DFT results

Compound, Case, Theory, Remark, Result
gas-phase reaction Ir(allyl)(cod) → Ir(allyl) + cod, "cod: 1,5-cyclooctadiene", CCSD(T)//PBE0-D3(BJ), not checked against measurements, bond dissociation enthalpy at 298 K 378.0 kJ/mol
"ZrO2 in the polar orthorhombic Pca2_1 structure with Gd replacing 3.12% and Sc replacing 3.12% of the cations, charge-balanced by vacancies on 1.56% of the O sites", "stress-free, one quasi-random Zr30GdScO63 cell", LDA, -, mean static permittivity (at fixed strain) 24.6; static permittivity along the long axis a (at fixed strain) 21.0; static permittivity along b (at fixed strain) 26.2; static permittivity along the polar axis c (at fixed strain) 26.6
interstitial F in amorphous In-Ga-Zn oxide (In:Ga:Zn = 5:1:6), "mean over 3 sites with 1 In + 1 Ga + 1 Zn around the defect's anion, Fermi level at the conduction band minimum, against ½F2", HSE, a learned potential made the glass; not checked against measurements, formation energy (charge -1) -2.71 eV
α-cristobalite SiO2(101) surface with 4.9 single silanol groups per nm², "C atom (in C9H22N3, which has no bond to the surface; bonded to 3 H and C; one of 4 alike) of reacted N,N'-diisopropyl-N'',N''-dimethylguanidine (turned into C9H22N3 (with H from the slab, with no bond to the surface)), coverage 0.61 per nm²", PBEsol ΔSCF on r2SCAN+rVV10 geometries, not checked against measurements; other products may be lower, "core-level C 1s binding-energy shift (relative to C bonded to 3 H and C in gaseous Hguan, 1.52 Å from its heavy neighbour) 0.89 eV"
gaseous Mo(C2Me2)(CO)4, name: (2-butyne)tetracarbonylmolybdenum, ωB97M-V//ωB97X-D3(BJ), -, Mo 4d share of the orbital emptied by vertical ionization 49 %; C 2p share of the orbital emptied by vertical ionization 25 %; O 2p share of the orbital emptied by vertical ionization 19 %; root-mean-square radius of the orbital emptied by vertical ionization 1.9 Å
first intermediate in the aqueous cleavage of the Si-O bond of Si(OSiH3)2(OH)-OSiH3 (a cluster model of SiO2) by HF with H3O⁺, "3 further explicit waters, etchant at 1 mol/L, its parts already together, associative path; at this point: adduct", ωB97M-V/SMD//B3LYP-D4, -, Si-O Wiberg bond order (bond to the leaving group) 0.69; intrinsic atomic orbital charge on the central Si 1.91 e; intrinsic atomic orbital charge on the leaving O -1.02 e; Si-F Wiberg bond order (new bond) 0.48
the reaction Ti(CH3CH(CH3)O)2(NH2)* + H* → Ti(CH3CH(CH3)O)(NH2)* + CH3CH(CH3)OH* on N/Ti-terminated TiN(100), -, optB88-vdW//rev-vdW-DF2, this method puts whole depositions too far uphill, reaction energy (each species adsorbed separately) 1.27 eV
gaseous GeMe(OMe), name: methoxo(methyl)germanium, ωB97M-V//ωB97X-D3(BJ), -, ground-state spin multiplicity 1
Si, "Nb_i, charge 0, spin 1/2, about C3v symmetry, nucleus: Nb with 10 Si at 2.45 to 2.81 Å, part of the defect and with the most spin", DD-PBE0 on HSE06 geometries, "transition-metal guests' couplings missed their lab check; sensitive to the k-mesh; much of the isotropic part may be the PAW potential's error; the PAW potential put a test molecule's isotropic part far off; the orbital term is left out, and may be large", isotropic ⁹³Nb hyperfine coupling a -41.6 MHz
the reaction H2O* + I* → HI* + OH* on Si-terminated CoSi2(111), -, harmonic transition-state theory on r2SCAN+rVV10//rev-vdW-DF2, "the same calculation in rev-vdW-DF2 missed its lab check on barriers; no saddle, and the path may rise further", "log10 of the forward rate constant in s⁻¹ (200 °C, per site at unit coverages) 4.9; log10 of the forward rate constant in s⁻¹ (300 °C, per site at unit coverages) 6.1; log10 of the forward rate constant in s⁻¹ (400 °C, per site at unit coverages) 7.0; log10 of the backward rate constant in s⁻¹ (300 °C, per site at unit coverages) 12.4"
polar orthorhombic (Pca21) HfO2 with Ce on 6.25% of the cation sites, "(111) film at -2% biaxial strain, one quasi-random Hf30Ce2O64 cell, lowest unconstrained path found for polarization reversal in 32 formula units", r²SCAN, not checked against measurements, switching barrier 34.8 meV per formula unit
bare W(110), "surface W atom (bonded to 10 W, and to Si and Cl of the adsorbate; 0.1 Å above the adsorbate-free surface's top heavy atom; one of 2 alike) beside reacted SiH2Cl2 (split into SiH2 (on W) and 2 × Cl (on W)), coverage 0.88 per nm²", r2SCAN on r2SCAN+rVV10 geometries, other products may be lower, "Bader charge of W (ground state) 0.13 e; Bader charge of W (with the core hole, counting its charge) -0.47 e; range of the initial-state W 4f7/2 shifts over the like atoms (highest less lowest) 0.11 eV"